NiAs-type MgTe (P6$_{3}$/mmc) | r2SCAN meta-GGA | static dielectric constant κ: 18.4 [experiment: MgTe (β, wurtzite, P63mc): static permittivity = 6.1]